With r2SCAN, we obtain for monoclinic Mg₂TaN₃ (C2/c) a m*_DOS (electrons) of 1.1 mₑ, a Nc at 300 K of 3.1e+19 cm⁻³, a splitting between the lowest and second-lowest conduction bands of 1.35 eV, a mh of 0.66 mₑ, a m*_DOS,h of 0.71 mₑ and a NV (300 K) of 1.5e+19 cm⁻³.